When Sr₄GeP (space group P4/mmm) is calculated with r²SCAN, the magnitude of the Ge quadrupole coupling constant is 0.706 MHz, the highest ν_NQR(Ge) is 0.118 MHz and the main component Vzz of the EFG tensor at P is -0.01 ×10²¹ V/m².
We ran r²SCAN on a neutral beryllium vacancy (VBe) in Cu₂BeGeS₄ (space group I-42m) (Be-rich) (remark: ends as Cu on Be's site beside a vacancy of Cu) and found that its formation enthalpy is 1.93 eV.
When a neutral copper vacancy (VCu) in La₂CuMnSe₅ (space group Cmc2₁) (Cu-rich) is calculated with r²SCAN, the formation energy of the unrelaxed defect is 1.17 eV.
When Sc5Ni2Pd (space group I4/mcm) is calculated with r²SCAN, the number of interstitial electrons per formula unit is 0.10.
When Co2Ni8Ge (space group C2/m) is calculated with r2SCAN with spin–orbit coupling, the m_orb(Co) for M ∥ [0.87 0 1] is 0.086 Bohr magnetons.
We ran r2SCAN with spin–orbit coupling on FeRh3Ir4 (space group C2/m) and found that its m_orb(Fe) for M ∥ [0.06 0 1] is 0.099 Bohr magnetons and its m_orb(Fe) for M ∥ [1 0 0.15] is 0.067 Bohr magnetons.
We ran r2SCAN+rVV10 on MnAuTe4 (space group C2/m) and found that its magnitude of the Au quadrupole coupling constant is 297 MHz and its highest ν_NQR(Au) is 149 MHz.
When Ba₄Fe₂PtO₁₀ (space group Cmce) is calculated with r2SCAN+U shifted to the HSE06 gap, the direct absorption coefficient at 589 nm is 19 per μm.
We ran r²SCAN on the 197Au Mössbauer effect in CaAu₂Ga (space group R-3m) and found that its Au Mössbauer ΔEQ is 2.20 mm/s, its main component Vzz of the EFG tensor at Au is 20.7 ×10²¹ V/m² and its Au-site field-gradient asymmetry parameter is 0.00.
We ran r2SCAN with HSE06 band edges on substitutional tungsten on the tantalum site (WTa) in double perovskite barium indium tantalate (remark: further charges may be stable) and found that its zero-phonon energy for hole capture at a centre of charge 0 is 4.12 eV, its reorganisation energy λ for hole capture by a centre of charge 0 is 0.88 eV, its avg. phonon energy (h⁺ capture at q = 0) is 83 meV, its Huang–Rhys factor S (lower bound, hole capture, q = 0) is 10.5, its classical activation barrier to radiationless hole capture at a centre of charge 0 is 3.00 eV and its Eem (radiative h⁺ capture, initial charge 0) is 3.24 eV.
We ran r2SCAN+rVV10 on trigonal selenium and found that its root-mean-square displacement of Se along one axis at 0 K is 0.050 Å.
When substitutional tantalum on the hafnium site (TaHf) in polar orthorhombic hafnium oxide (space group Pca2₁) (under the most favorable growth conditions for the defect) is calculated with r2SCAN with HSE06 band edges (remark: further charges may be stable), the defect formation energy at mid-gap is -0.76 eV.